O6RhSc3 (Ia-3) by DFT-r2SCAN → volume 11.6 Å³ per atom
InIr6O36Y17 (P1) by r²SCANh → volume 13.6 Å³ per atom
AlCuSSe (Cc) by DFT-r2SCAN → volume 19.9 Å³ per atom
Ba7MnO16Sr8 (C2/m) by r²SCAN0 → volume 18.4 Å³ per atom
Nb3O8V (Cm) by r²SCAN+U → volume 13.3 Å³ per atom
HfSe4Ta (C2/m) by r²SCAN+D4 → volume 23.9 Å³ per atom
Bi8La4Li3 (P-4m2) by r²SCAN+rVV10 → volume 29.0 Å³ per atom
Ag4Br5Cu (R3m) by r²SCAN+rVV10 → volume 27.6 Å³ per atom
GeS4Sr2 (Ama2) by DFT-r2SCAN → volume 25.9 Å³ per atom
AsInSe (C2/m) by r²SCAN+rVV10 → volume 26.9 Å³ per atom
SnTe4U (Imm2) by r²SCAN+rVV10 → volume 33.6 Å³ per atom
HfV47N24 (Cm) by DFT-r2SCAN → volume 10.4 Å³ per atom
Tm2Mo2C3 (C2/m) by DFT-r2SCAN → volume 14.3 Å³ per atom
Ni5Pd (Cmmm) by DFT-r2SCAN → volume 11.3 Å³ per atom
Dy4Te3S4 (C2/m) by DFT-r2SCAN → volume 27.7 Å³ per atom
Bi3O3S (R-3) by r²SCAN+rVV10 → volume 19.5 Å³ per atom